First-principles data

The reaction O-B(NMe2)2* + H2O → O-B(NMe2)(OH)* + HNMe2 (co-reactant's ligand exchange; following O-H* + B(NMe2)3 → O-B(NMe2)2* + HNMe2; the grafted B is bonded to one O of the surface) on (101) face of α-cristobalite (SiO2) bearing 4.9 single silanols (≡Si–OH) per square nanometre (1.63 nm² cell) was studied in r2SCAN+rVV10, where its zero-point correction to the activation barrier (from the adsorbed state) equals -0.03 eV, its zero-point correction to the transition-state energy (relative to the separated reactants) equals 0.08 eV, its zero-point correction to the adsorption energy before reaction equals 0.10 eV and its zero-point correction to the reaction energy (from the separated reactants to the separated products) equals 0.06 eV.